First-principles data

Formula  Symmetry  Case  Functional  Computed band gap [eV]  experimental value
orthorhombic intermetallic MnAlSn  #62  ε$_{biax}$ = +1.6% in the (001) plane, all other strains zero  DFT (PBEsol)  0.28  -
rhombohedral Sn$_{4}$As$_{7}$N  #146  -  HSEsol  0.00  -
AgSc2AsSe2  I-4m2  -  HSE06 hybrid DFT  1.93  -
Ba2Ca2SiGeS8  Pm  -  GW (G0W0@r²SCAN)  4.31  -
rhombohedral titanium zirconium molybdenum carbide (Ti$_{4}$ZrMo$_{3}$C$_{4}$)  #160  -  vdW-DF-cx  0.00  -
tetragonal hafnium tantalum vanadium carbide (Hf$_{2}$TaVC$_{4}$)  #139  -  HSE06 hybrid DFT  0.00  -
trigonal intermetallic SrLaZn$_{3}$In  #156  -  HSE06 hybrid DFT  0.00  -
hexagonal silicon(IV) oxide (SiO$_{2}$)  #182  -  SCAN+rVV10  6.01  SiO2 (quartz, P3121): band gap = 9.0 eV (approximate)
CoPt4  I4/mmm  -  DFT (PBEsol)  0.00  -
tetragonal intermetallic Mg$_{6}$AlGa  #123  in the unit cell of Mg$_{6}$AlSn  OFR2  0.00  -
orthorhombic V$_{4}$CN$_{3}$  #25  -  mBEEF  0.00  -
rhombohedral TiNb$_{2}$Si$_{2}$C$_{5}$  #160  -  r²SCAN+SOC  0.00  -